First-principles data

crystal; space group; system; method; remark; result
(001)-oriented orthorhombic NiGe surface; Pnma, no. 62; 5.7 Å thin film; PET-OMAD-S (machine-learned potential); -; surface energy per unit area 1.44 J m⁻²
Mg2SiO4; P-3m1; Pd substituting for Si, 1 in 6; BLYP; doubtful: it includes the strain energy of another functional's geometry; ΔE_sub 8.83 eV